First-principles data

With RPBE, we obtain for one Al adatom on strained Ir(111) (ε_xx = ε_yy = +1.5%) (remark: not checked against measurements) a minimum activation energy for surface diffusion by hopping of 0.269 eV. Calculations on a Zn atom (bonded to 3 O; to 4 O without the defect; 1.59 Å from the defect) at an O vacancy with one H 2.9 Å away (charge -1; as H on metal; the missing O was bonded to 4 Zn; the metals nearest to the vacant site are Zn at 1.5 Å, Zn at 1.6 Å, Zn at 1.8 Å, Zn at 2.3 Å and Zn at 3.2 Å) in amorphous indium-zinc oxide (1:2 In:Zn) with DFT-r2SCAN (remark: not checked against measurements; a learned potential made the glass; it may ionize in a larger cell; metals trap two of the electrons, and in HSE06 such forms are almost never as stable as charge +1; without the cell's charged background, about 0.2 eV higher per unit of positive charge; with the core hole its sign may differ) yield an initial-state Zn 1s core-level binding energy shift relative to the Zn average in the defect-free film of 0.54 eV and a Zn 1s binding energy shift in the initial-state approximation, relative to the same atom without the defect of 0.61 eV. Calculations on interstitial H near the interface of SiO2 on Si(111) (0.1 Å into the amorphous SiO2 from interface 1, bonded to 2 Si at charge +1, bonded to 1 Si at charge -1) with DFT-HSE06 (remark: one site in one model; a metastable level; this method missed its lab check; includes rebonding) yield a vertical trap level E_T − E_V(Si) for charge 0 → -1 of 1.24 eV, an E_rel (q: 0 → -1, after the vertical transition) of 0.53 eV, a vertical trap level E_T − E_V(Si) for charge -1 → 0 of 0.23 eV, an E_rel (q: -1 → 0, after the vertical transition) of 0.48 eV and a ΔQ (0/-1) of 2.7 amu^½ Å. With one-shot HSE06 on r2SCAN+rVV10 orbitals and geometries, we obtain for a freestanding anatase-phase (I41/amd) TiO2 nanosheet with (101) faces and 6 cation layers (In-doped on Ti sites in a 2×1 cell, 2 In and 1 O vacancy per 39 Å² cell, bare, dopants in the outermost cation layer) (remark: not checked against measurements) a solution energy (taking up bixbyite In2O3 and giving off rutile TiO2) of 1.188 eV per In. With DFT-HSE06, we obtain for an O vacancy with added NH near the interface of Al2SiO5 on GaN(0001) (GaN(0001)/a-Al2SiO5, Ga face, interface 1, distance 0.8 Å into a-Al2SiO5) (remark: one site in one model) a net spin magnetic moment in charge state +1 of 1 Bohr magnetons and a largest atomic Hirshfeld spin population, on N, charge state +1 of 0.78 Bohr magnetons. Calculations on an H atom (neighbours Ga at 1.58 Å (which has 3 O), In at 2.22 Å (5 O); nearest O at 2.62 and 2.65 Å; H at 2.17 Å) at an O vacancy holding two H (charge 0; as two H on metals; the missing O was bonded to 2 In and 1 Ga; nearest metals Ga at 2.0 Å, In at 2.0 Å, In at 2.2 Å, Ga at 3.2 Å and Ga at 3.4 Å) in amorphous In-Ga-Zn oxide (In:Ga:Zn = 3:2:1) with DFT-r2SCAN (remark: such values missed their lab check, which had only other elements; a learned potential made the glass) yield a ²H C_Q of 0.066 MHz and an electric field gradient asymmetry parameter of 0.26. With LAK on r2SCAN geometries, we obtain for an In atom (bonded to 5 O at 2.04 to 2.32 Å) in amorphous indium-gallium oxide (2:1 In:Ga) (non-defective cell, melt-quench realization 7) (remark: such values missed their lab check, which had only other elements; a learned potential made the glass) a ¹¹⁵In NQCC (C_Q) of 171 MHz. With RPBE//rev-vdW-DF2, we obtain for the decomposition of Al(CH3)2Cl* to Al(CH3)2* + Cl* on the Al/Ni termination of NiAl(110) in the presence of preadsorbed aluminum (12.8 atoms/nm²) (supercell area of 0.94 nm²) (remark: an adsorbed state may be short-lived; the surface itself rearranges; further bonds break past the saddle) a reverse activation barrier from the separately adsorbed products of 0.21 eV. Calculations on the reaction MoCp(CO)2(NO)* → MoCp(CO)2* + NO* on Mo(321) precovered with 10.8 NH per nm² (supercell area of 1.67 nm²) with harmonic transition-state theory on optB88-vdW//rev-vdW-DF2 (remark: the same calculation in rev-vdW-DF2 missed its lab check on clean surfaces' barriers; the barrier may be far too high, as the path may not begin at the reactant's lowest pose; only an estimate, as no saddle converged; may be too fast, as any rise to the separated fragments isn't counted) yield a log10 of the reactive sticking coefficient at 300 °C, neglecting site blocking by the layer of -4.1. Calculations on a Hf atom (bonded to 5 O at 1.90 to 2.12 Å; 2.2 Å from the defect's centre; 1.6 Å into the amorphous HfO2 from the interface) at an O vacancy (charge +2; 0.5 Å into the amorphous In3GaZn2O8 from the interface) in a stack of amorphous In3GaZn2O8 capped with amorphous HfO2 with r2SCAN ΔSCF on HSE06 geometries (remark: atoms' shifts narrowly missed their lab check; one small model of the interface; includes a wider rearrangement of the stack; the frozen core made Hf's shifts 21% too large in test molecules) yield a Hf 4f BE shift vs. the same atom without the defect of 0.54 eV. Calculations on a C atom (in a molecule with no bond to the surface; bonded to 3 H and N; one of 8 alike) of intact adsorbed Hf(NMe2)4 on β-Si3N4(0001) slab terminated by 6.0 NH2 and 6.0 NH per square nanometer of surface (adsorbed at a surface density of 0.67 × 10¹⁴ per cm²) with PBEsol ΔSCF on r2SCAN+rVV10 geometries (remark: not checked against measurements) yield a C 1s core-level shift (CLS) vs. C bonded to 3 H and N in gas-phase TDMAH, averaged over 8 such atoms of -0.65 eV. With r2SCAN+rVV10, we obtain for supported Ru_4 on the bare CoSi2(111) surface terminated by the Si-Co-Si trilayer (lowest-energy structure found, unreacted with the surface) (remark: this method missed its lab check; a much lower form counts as reacted only by a slightly stretched bond; rests on an intact structure that is metastable against reacting with the surface; the flat form isn't level) an adatom detachment energy (one atom, final state an isolated adatom) of 0.12 eV. With TASK, we obtain for a Ga vacancy near the interface of Si3N4 on the polar faces of Al0.25Ga0.75N (in Al0.25Ga0.75N, 3.2 Å from the metal-polar Al0.25Ga0.75N(0001)/Si3N4 interface (no. 1)) (remark: one site in one model; shallow levels aren't counted; the defect moves or rebonds away from this site; a broken-symmetry spin state) a q(E_F = E_VBM), Al0.25Ga0.75N of 3 e and a thermodynamically stable charge state at E_F = E_CBM in Al0.25Ga0.75N of -3 e. Calculations on rock salt Al0.67Sc0.33N with Zn on 4.17% of the cation sites and Hf on 4.17% of the cation sites (stress-free, one quasi-random Al28Sc16Hf2Zn2N48 cell) with r2SCAN+rVV10 yield an effective coordination number around Al of 5.8, a d_mean(Al), bond length of 2.078 angstrom, an effective coordination number around Sc of 5.9, a d_mean(Sc), bond length of 2.170 angstrom, an effective coordination number around Zn of 5.7 and a d_mean(Zn), bond length of 2.189 angstrom. With optB88-vdW//rev-vdW-DF2, we obtain for a layer of adsorbed NH on the Al/Cu-terminated (101) facet of θ-CuAl2 (supercell area of 1.41 nm²) (remark: not checked against measurements) a mean reaction energy per adsorbate for forming the adlayer from NH3(g) and H2(g), at 0.7 nm⁻² of -0.80 eV, a mean reaction energy per adsorbate for forming the adlayer from NH3(g) and H2(g), at 4.3 nm⁻² of -1.04 eV, a mean reaction energy per adsorbate for forming the adlayer from NH3(g) and H2(g), at 6.4 nm⁻² of -0.96 eV and a mean reaction energy per adsorbate for forming the adlayer from NH3(g) and H2(g), at 8.5 nm⁻² of -0.90 eV. With DFT-PBEsol, we obtain for Ru diffusion along the coincidence interface of Cu(111) with β-Si3N4(0001) (matched at 9:1 surface cells, rotated by 0°, Si3N4 strained by -0.3% and -0.3%) (remark: the same calculation in r2SCAN missed its lab check; an idealized interface) a Ru–V pair migration energy along [-101] (Cu sites) of 1.86 eV and a Ru–V pair migration energy along [1-21] (Cu sites) of 1.86 eV. With rev-vdW-DF2, we obtain for the band of the O-O stretch of OH bonded to Hf and O (one mode per cell) at the reacting site after the step O-HfCl3* + H2O2 → O-HfCl2(OOH)* + HCl (earlier: HfCl4 binds at O-H and loses Cl as HCl) on α-cristobalite SiO2(101) slab bearing 4.9 single silanols (≡Si-OH) per square nanometer of surface (1.6 nm² surface cell) (remark: such values missed their lab check in r2SCAN+rVV10; the product may have lower forms) an ω_harm of 851 1/cm. With DD-PBE0 on HSE06 geometries, we obtain for a Co dopant on a Hf site (Co_Hf) in zircon-type hafnium orthosilicate (charge -3, spin 1, about C2v symmetry, nucleus: O with 1 Si at 1.63 Å and 2 Hf at 2.05 to 2.38 Å, 4.57 Å from the atom with the most spin, mean of 2 alike) a ¹⁷O Fermi contact term of -1.29 MHz, an anisotropic ¹⁷O hyperfine coupling constant b (A∥ = a + 2b) of -0.20 MHz, a ¹⁷O quadrupolar coupling constant C_Q of -2.92 MHz and an integrated spin magnetization in the atom's Voronoi volume of 0.001 electrons. With r2SCAN+rVV10, we obtain for the reaction Si-H + H2 → Si-H + H2 of one molecule with one Si-H bond in a-SiCN:H with 21 at.% H (modeled as Si46N32C26H28) (single representative site, d(Si–H) = 1.46 Å, attacked Si coordination: 1 H + 3 N, leaving H coordination: 1 Si) (remark: the glass is a bond-switching model; other bonds change too; this glass's gap and easiest reactions may be those of defects) a zero-point energy correction to the transition-state energy relative to the free gas and the empty glass of 0.11 eV. Calculations on Al on Y's site next to a vacancy of O in cubic Y2O3 [Ia-3] (charge 0, on the Y site with 6 O at 2.25 to 2.33 Å) with DFT-r2SCAN yield an atoms-in-molecules (AIM) charge of one oxygen atom 2.4 Å from the defect's center of -1.59 e, an atoms-in-molecules (AIM) charge of one oxygen atom 2.6 Å from the defect's center of -1.58 e, an O Bader charge (mean of 2 atoms, 2.7 Å from defect centre) of -1.44 e, an atoms-in-molecules (AIM) charge of one oxygen atom 2.8 Å from the defect's center of -1.58 e, an Y Bader charge (mean of 2 atoms, 2.9 Å from defect centre) of 2.09 e and an atoms-in-molecules (AIM) charge of one yttrium atom 3.1 Å from the defect's center of 2.05 e. With LAK on r2SCAN geometries, we obtain for an O atom (bonded to 3 Ga at 1.87 to 2.11 Å) in amorphous gallium-zinc oxide (5:1 Ga:Zn) (non-defective cell, melt-quench realization 5) (remark: such values missed their lab check; a learned potential made the glass) a C_Q(¹⁷O) of 3.14 MHz. With rev-vdW-DF2//r2SCAN+rVV10, we obtain for the etch step *Al + *OH + HF(g) → *Al-F + H2O(g) (HF turning OH into H2O) on amorphous Al2O3 surface with 7.2 OH nm⁻² (1.11 nm² supercell) (remark: not checked against measurements; one patch of a glass that a learned potential made; the surface is metastable, as it has a lower form) an overall reaction energy at the most favorable site found, separated reactants to separated products of -0.68 eV. Calculations on an interstitial Zn impurity in a-Si:H with hydrogen concentration of 10 at.% (charge state 0, averaged over the lowest-energy site in each cell) with DD-PBE0 on r2SCAN geometries (remark: not checked against measurements; a learned potential made the glass; the glass settled further in some cells) yield an insertion energy relative to an isolated Zn atom of -1.19 eV. With harmonic transition-state theory on r2SCAN+rVV10//rev-vdW-DF2, we obtain for the reaction WOF4* → WOF3* + F* on Si-terminated tetragonal WSi2(112) precovered with 7.2 H per nm² (1.24 nm² cell) (remark: the same calculation in rev-vdW-DF2 missed its lab check on clean surfaces' barriers; the barrier may be too high, as the path starts above the reactants' lowest state; the layer rearranges into a higher form than its reference, and a lower one may exist; may be too fast, as any rise to the separated fragments isn't counted) a base-10 logarithm of the forward reaction rate constant in s⁻¹ at 200 °C of 4.4, a base-10 logarithm of the forward reaction rate constant in s⁻¹ at 300 °C of 5.8 and a base-10 logarithm of the forward reaction rate constant in s⁻¹ at 400 °C of 6.7.